diffusion of Cd along the Σ9 (221)[11̄0] symmetric tilt grain boundary of fcc Cu | RPBE (remark: the same calculation in r2SCAN missed its lab check) | energy of substitutional Cd above the most favourable Cd configuration there 0.10 eV | energy of the Cd–vacancy complex on Cu sites above the most stable Cd configuration there 0.00 eV | ΔE of the Cd interstitial or interstitialcy vs. the most stable Cd configuration there 0.83 eV